Computed values

## amorphous In-Zn oxide (In:Zn = 1:1), metal with a share of the trapped electrons at interstitial H (charge -1; with two electrons trapped on metals)
HSE06 ΔSCF on r²SCAN geometries results
remark: not checked against measurements; a learned potential made the glass; most sites may ionize in a larger cell; most sites include a lasting rearrangement of the glass; most sites are probably less stable than at charge +1
scatter (1σ) of the core-level Zn 2p binding-energy shift (over 13 sites where that is Zn): 0.25 eV

## amorphous In-Ga-Zn-O (In:Ga:Zn = 3:2:1), metal atom (of those within 4 Å) whose 1s level changes most at an O vacancy (charge +2)
HSE06 ΔSCF on r²SCAN geometries results
remark: not checked against measurements; a learned potential made the glass; most sites include a lasting rearrangement of the glass
scatter (1σ) of the core-level Zn 2p binding-energy shift (over 9 sites where that is Zn): 0.45 eV

## amorphous InGaZnO4 with a low mass density of 5.53 g cm⁻³, nearest metal to an H on metal at an O vacancy holding one H (charge -1; with two electrons trapped on metals)
r²SCAN ΔSCF results
remark: not checked against measurements; a learned potential made the glass; most sites may ionize in a larger cell; some sites include a lasting rearrangement of the glass; most sites are probably less stable than at charge +1
scatter (1σ) of the core-level Zn 2p binding-energy shift (over 8 sites where that is Zn): 0.24 eV

## amorphous ternary oxide containing gallium and zinc in a mole ratio of 1 to 1, random atom, no defects
HSE06 ΔSCF on r²SCAN geometries results
remark: not checked against measurements; a learned potential made the glass
scatter (1σ) of the core-level Zn 2p binding-energy shift (over 16 sites): 0.43 eV
core-level Zn 2p binding-energy shift (relative to its element's mean in the defect-free film, mean over the 11 sites where it's bonded to 4 O): 0.12 eV
core-level Zn 2p binding-energy shift (relative to its element's mean in the defect-free film, mean over the 3 sites where it's bonded to 5 O): -0.18 eV